DFT results

## BeCd2HgSe4 (space group Pmm2, #25)
DFT (r2SCAN) results
electron effective mass: 0.11 m_0

## ScZrP2 (space group C2/m, #12)
MACE-MPA-0 (machine-learned potential) results
maximum phonon frequency at Γ (simulation cell): 346.6 1/cm

## ordered Zn0.75Hg0.25Se (space group Cm, #8)
AM05+U results
mh* (harmonic average over directions): 0.203 m_0

## MgHfSiO5 (space group Cc, #9), 12 GPa
DSH results
computed Eg: 8.1 eV

## K2TiTeO6 (space group Fm-3m, #225)
DFT-PBEsol results
remark: doubtful: two programs disagree under PBEsol
low-frequency dielectric constant: 37

## TaIr7 (space group Fm-3m, #225)
DFT (LDA) results
mean density of states in a window of roughly ±0.2 eV centred on EF: 0.802 states/eV per atom

## K2RbSc3Te6 (space group Cm, #8)
DD-r2SCANH results
computed minimum direct band gap: 2.497 eV

## TaTiW3 (space group I4mm, #107)
hybrid DFT (HSE06) results
computed Eg: 0.0 eV

## anticotunnite Li2S, biaxial ε∥ = -0.5%, (100) plane
DFT-PBEsol results
lowest optical phonon frequency at Γ (imaginary shown as negative): 93.66 1/cm
average ε∞: 4.580
zero-frequency electronic refractive index (directional average): 2.140

## SrZrAs2O8 (space group C2/m, #12)
MACE-MPA-0 (machine-learned potential) results
Voigt–Reuss–Hill shear modulus: 32.56 GPa
modulus of elasticity (Hill average): 81.22 GPa
maximum phonon frequency at Γ (simulation cell): 890.7 1/cm
ν (Hill average): 0.247
longitudinal sound velocity vl (polycrystalline): 4.936 km/s
polycrystalline transverse sound velocity: 2.860 km/s

## Ni3In2Bi (space group P6/mmm)
SCAN+rVV10 results
ΔHf: -0.1 eV/atom

## Na4GaI3Cl2 (space group Cm, #8)
PET-MAD-S 1.6 (machine-learned potential) results
polycrystalline transverse sound velocity: 1.725 km/s
Debye temperature derived from elastic moduli: 184.9 K

## Sc2ZnSnO6 (space group R3)
DFT-PBEsol results
mh* (harmonic average over directions): 1.836 m_0
Voigt–Reuss–Hill shear modulus: 64.42 GPa
modulus of elasticity (Hill average): 171.4 GPa
elastic constant C11: 286.2 GPa
elastic constant C12: 151.7 GPa

## PbZn3SSe3 (space group Pmm2, #25)
PET-MAD-S 1.6 (machine-learned potential) results
cell volume per atom: 25 Å³/atom

## LaAlSn2 (space group P-3m1, #164)
DFT-PBEsol results
remark: without LO-TO splitting
highest Γ-point phonon frequency: 247 1/cm

## CaZn3Ga (space group I4mm)
PET-OMat-S (machine-learned potential) results
cell volume per atom: 19 Å³/atom

## NaLi3Br4 (space group Pm-3m)
PET-OMAD-S (machine-learned potential) results
Voigt–Reuss–Hill shear modulus: 16.93 GPa
modulus of elasticity (Hill average): 42.24 GPa
maximum phonon frequency at Γ (simulation cell): 220.5 1/cm
mixing enthalpy with respect to Fm-3m NaBr and Fm-3m LiBr: 26.53 meV per atom
ν (Hill average): 0.247
longitudinal sound velocity vl (polycrystalline): 3.801 km/s

## Sr2Ru (space group Fm-3m, #225)
OFR2 results
cell volume per atom: 31 Å³/atom

## BaMgAlSn2 (space group I-4m2, #119)
TPSS results
computed Eg: 0.0 eV

## Mg3Ir2PtIn3 (space group P-62m)
DFT (LDA) results
mean density of states in a window of roughly ±0.2 eV centred on EF: 0.437 states/eV per atom

## Hf4CO3 (space group Pm-3m, #221)
DFT-PBEsol results
bulk modulus K: 229 GPa

## ZrTiZnN (space group P2/m, #10)
r2SCAN+rVV10 results
mean density of states in a window of roughly ±0.4 eV centred on EF: 0.502 states/eV per atom
mixing enthalpy with respect to R-3m Ti2ZnN and R-3m Zr2ZnN: 62.62 meV per atom

## CdGa2Se3Te (space group P1, #1)
DFT-PBEsol results
remark: doubtful
low-frequency dielectric constant: 12

## Ga2GeSb2Te7 (space group P-3m1, #164)
rVV10 results
mean density of states in a window of roughly ±0.4 eV centred on EF: 0.395 states/eV per atom
elastic constant C11: 49.27 GPa
elastic constant C12: 40.48 GPa
elastic constant C13: 25.33 GPa
elastic constant C33: 43.59 GPa
elastic constant C44: 3.96 GPa